formula  symmetry  system  method  result  experiment
InGaAl₂O₆  Cm  -  DFT (PBEsol)  minimum optical phonon frequency ω_min at the Γ point (imaginary modes negative) 100.1 cm⁻¹  -
Cd3B2Si3C2  P-6m2  -  PET-OMAD-S (machine-learned potential)  minimum optical phonon frequency ω_min at the Γ point (imaginary modes negative) -164.3 cm⁻¹  -
zinc-blende GaN  -  +2.4% biaxial strain in the (001) plane, other dimensions held  DFT (PBEsol)  minimum optical phonon frequency ω_min at the Γ point (imaginary modes negative) 493.5 cm⁻¹; orientationally averaged electronic relative permittivity ε_r,∞ 6.307  unstrained GaN (zinc blende, F-43m): electronic permittivity = 5.35 (single crystal, 300 K)
Cu₂InScO₄  P2/m  -  MACE-MPA-0+D3(BJ) (machine-learned potential)  minimum optical phonon frequency ω_min at the Γ point (imaginary modes negative) 68.13 cm⁻¹  -
Nb3C2  Pnma  -  MACE-MPA-0 (machine-learned potential)  minimum optical phonon frequency ω_min at the Γ point (imaginary modes negative) 72.08 cm⁻¹  -
ScZnGe  P-62m  -  vdW-DF-C09  minimum optical phonon frequency ω_min at the Γ point (imaginary modes negative) 87.87 cm⁻¹  -
Bi₂Te₃  -  free-standing 2D crystal  r2SCAN meta-GGA  minimum optical phonon frequency ω_min at the Γ point (imaginary modes negative) 35.86 cm⁻¹  -
Pb₃S₂Te  P-3m1  -  PET-MAD-S 1.6 (machine-learned potential)  minimum optical phonon frequency ω_min at the Γ point (imaginary modes negative) 34.89 cm⁻¹  -
HfSSe  P3m1  +3% biaxial strain in the (0001) plane  PBE+D3(BJ)  minimum optical phonon frequency ω_min at the Γ point (imaginary modes negative) 108.7 cm⁻¹  -
GaScN₂  P3m1  on the lattice of GaAlN2  DFT (PBE)  minimum optical phonon frequency ω_min at the Γ point (imaginary modes negative) 116.8 cm⁻¹  -
Li₄CaSe₂I₂  P4/mmm  -  DFT (PBEsol)  minimum optical phonon frequency ω_min at the Γ point (imaginary modes negative) 33.74 cm⁻¹; orientationally averaged electronic relative permittivity ε_r,∞ 4.210; directionally averaged long-wavelength refractive index 2.052; birefringence (n_e − n_o) 0.046  -
ZnSnSb2  I-42d  at 2 GPa  MACE-MPA-0 (machine-learned potential)  minimum optical phonon frequency ω_min at the Γ point (imaginary modes negative) 38.32 cm⁻¹  -
CdZnTe₂  P-4m2  -  Stillinger-Weber (force field)  minimum optical phonon frequency ω_min at the Γ point (imaginary modes negative) 76.53 cm⁻¹  -
B2 CoFe  Pm-3m  -3.6% biaxial strain in the (001) plane  PET-OMat-S (machine-learned potential)  minimum optical phonon frequency ω_min at the Γ point (imaginary modes negative) 241.7 cm⁻¹  -
InGa₃Sb₄  Pmm2  -  DFT (PBE)  minimum optical phonon frequency ω_min at the Γ point (imaginary modes negative) 41.88 cm⁻¹  -
BeZn₄Te₅  I-4m2  -  PET-OMAD-S (machine-learned potential)  minimum optical phonon frequency ω_min at the Γ point (imaginary modes negative) 42.94 cm⁻¹  -
CuSbBr₄  P2/m  -  MACE-MPA-0+D3(BJ) (machine-learned potential)  minimum optical phonon frequency ω_min at the Γ point (imaginary modes negative) 28.38 cm⁻¹  -
GaAlSb₂  P-4m2  -3% biaxial strain in the (001) plane  RPBE  minimum optical phonon frequency ω_min at the Γ point (imaginary modes negative) 57.85 cm⁻¹  -
Nb₂AsP  Imm2  +2% biaxial strain in the (001) plane  PET-OMAD-S (machine-learned potential)  minimum optical phonon frequency ω_min at the Γ point (imaginary modes negative) 145.9 cm⁻¹  -
ZnHgSeTe  R3m  on the lattice of CdHgSeTe  PET-OMat-S (machine-learned potential)  minimum optical phonon frequency ω_min at the Γ point (imaginary modes negative) 35.30 cm⁻¹  -
cubic Li₃Sb  -  -  DFT-LDA  minimum optical phonon frequency ω_min at the Γ point (imaginary modes negative) 180.9 cm⁻¹  -
MgGeZn₂O₄  P3m1  on the lattice of MgCdZn2O4  DFT (PBE)  minimum optical phonon frequency ω_min at the Γ point (imaginary modes negative) 16.34 cm⁻¹  -
CdNiS₂  R3m  -  DFT (PBE)  minimum optical phonon frequency ω_min at the Γ point (imaginary modes negative) 49.14 cm⁻¹  -
Na4AuCuP2  C2/m  -  SevenNet-0 (machine-learned potential)  minimum optical phonon frequency ω_min at the Γ point (imaginary modes negative) 67.73 cm⁻¹  -